- wurtzite GaN (No. 186), antisite N on the Ga sublattice, charge +3, spin 1/2, about Cs symmetry, nucleus: Ga with 4 N at 1.94 to 1.96 Å, 3.49 Å from the atom with the most spin: DD-PBE0 on HSE06 geometries (remark: the isotropic part lacks core polarization) gallium-69 contact hyperfine constant -9.04 MHz, ⁶⁹Ga anisotropic hyperfine parameter b (A∥ = a + 2b) 0.50 MHz
- InGaZnO4 (No. 10), Sn replacing In paired with the Zn vacancy, Ga and Zn ordered in rows, charge 0, spin 1/2, on the In site with 6 O at a mean 2.19 Å, about C1 symmetry, nucleus: Ga with 4 O at 1.82 to 1.89 Å, 2.41 Å from the atom with the most spin: DD-PBE0 on HSE06 geometries (remark: this charge is never the stable one; the isotropic part lacks core polarization) gallium-69 contact hyperfine constant -54.3 MHz, ⁶⁹Ga anisotropic hyperfine parameter b (A∥ = a + 2b) 1.05 MHz